hexagonal CrRh3 (11-20) surface [P-6m2], 8.0-Å-thick slab; GGA-PBEsol; specific surface energy: 3.05 J m-2
TaCo [Cmcm], (110) surface, 4.2 Å film; vdW-DF2 (remark: doubtful: it includes the strain energy of another functional's geometry); specific surface energy: 1.98 J m-2
orthorhombic LuNiAl2 (001) surface [Cmcm], 10.2-Å-thick slab; GGA-PBEsol; specific surface energy: 2.01 J m-2
orthorhombic CaGa2Sn (001) surface [Pnma], 11.3-Å-thick slab; GGA-PBEsol; specific surface energy: 0.58 J m-2
hexagonal Ca6Pd2Ge (10-10) surface [P-62m], 6.7-Å-thick slab; MACE-MPA-0 (machine-learned potential); specific surface energy: 0.47 J m-2
tetragonal ScHf2Si2 (100) surface [P4/mbm], 10.5-Å-thick slab; r²SCAN; specific surface energy: 2.18 J m-2
monoclinic La8Al2Ge (001) surface [C2/m], 13.4-Å-thick slab; GGA-PBEsol; specific surface energy: 0.95 J m-2
hexagonal Mg3PtAl3Ge2 (10-10) surface [P-62m], 11.7-Å-thick slab; PET-OMAD-S (machine-learned potential); specific surface energy: 0.98 J m-2
triclinic Pd7Cu4In (001) surface [P-1], 6.6-Å-thick slab; WC (remark: doubtful: it includes the strain energy of another functional's geometry); specific surface energy: 1.82 J m-2
trigonal InAl3As2Sb2 (11-20) surface [P3m1], 4.2-Å-thick slab; r²SCAN; specific surface energy: 0.44 J m-2
tetragonal Zr2CoNiSb2 (110) surface [I-42d], 6.4-Å-thick slab; MACE-MPA-0 (machine-learned potential); specific surface energy: 1.50 J m-2
cubic PbPo (001) surface [Fm-3m], 13.1-Å-thick slab; LAK (remark: doubtful: it includes the strain energy of another functional's geometry); specific surface energy: 0.12 J m-2
trigonal Cd2HgSe2Te (11-20) surface [P3m1], 8.8-Å-thick slab; vdW-DF3-opt1 (remark: doubtful: it includes the strain energy of another functional's geometry); specific surface energy: 0.32 J m-2
beta-Ge3N4 [P63/m], (0001) surface, 7.7 Å film; TM (remark: doubtful: it includes the strain energy of another functional's geometry); specific surface energy: 2.21 J m-2
orthorhombic Hf3Mo2Pd (010) surface [Cmmm], 13.7-Å-thick slab; HSE (remark: doubtful: it includes the strain energy of another functional's geometry); specific surface energy: 2.68 J m-2
SrYAuSe3 [P21/m], (010) surface, 4.1 Å film; GAM (remark: doubtful: it includes the strain energy of another functional's geometry); specific surface energy: 0.35 J m-2
Hg2Zn3Te5 [Cm], (010) surface, 4.4 Å film; GGA-PBEsol; specific surface energy: 0.21 J m-2
orthorhombic HfCoSi3 (100) surface [Cmmm], 7.6-Å-thick slab; GGA-PBEsol; specific surface energy: 2.05 J m-2
Y3C [Immm], (010) surface, 9.9 Å film; r2SCAN+SOC (remark: doubtful: it includes the strain energy of another functional's geometry); specific surface energy: 0.85 J m-2
hexagonal V4InGaC2 (11-20) surface [P-6m2], 7.4-Å-thick slab; GGA-PBEsol; specific surface energy: 2.74 J m-2
La2OS2 [Cmc21], (010) surface, 7.6 Å film; r²SCAN; specific surface energy: 0.87 J m-2
Li3UO4 [I4/mmm], (100) surface, 11.1 Å film; MACE-MPA-0 (machine-learned potential); specific surface energy: 0.46 J m-2
trigonal Cu2Al (11-20) surface [P-3m1], 8.2-Å-thick slab; PBEsol+D3(BJ) (remark: doubtful: it includes the strain energy of another functional's geometry); specific surface energy: 2.28 J m-2
tetragonal ScZrTe (100) surface [P4/nmm], 12.2-Å-thick slab; GGA-PBEsol; specific surface energy: 1.22 J m-2
tetragonal Hf5Zn3 (110) surface [P4/mmm], 11.3-Å-thick slab; GGA-PBEsol; specific surface energy: 2.01 J m-2
orthorhombic Mg2ZnS2Se (100) surface [Cmc21], 6.0-Å-thick slab; PET-MAD-S 1.6+D3(BJ) (machine-learned potential); specific surface energy: 0.80 J m-2
orthorhombic ScIrGa (100) surface [Pnma], 12.6-Å-thick slab; HISS (remark: doubtful: it includes the strain energy of another functional's geometry); specific surface energy: 1.67 J m-2
monoclinic CsAuSe2S (001) surface [C2/c], 7.0-Å-thick slab; r²SCAN; specific surface energy: 0.11 J m-2
tetragonal Zr4NiGa (100) surface [I422], 13.3-Å-thick slab; GGA-PBEsol; specific surface energy: 2.06 J m-2
trigonal Ti2Rh3Cu (10-10) surface [P-3m1], 7.4-Å-thick slab; r2SCAN+SOC (remark: doubtful: it includes the strain energy of another functional's geometry); specific surface energy: 2.42 J m-2
orthorhombic SrNi5P2 (010) surface [Immm], 12.9-Å-thick slab; PET-OMat-S (machine-learned potential); specific surface energy: 1.33 J m-2
monoclinic LaPdAuSn2 (010) surface [P21/m], 9.2-Å-thick slab; r²SCAN; specific surface energy: 0.95 J m-2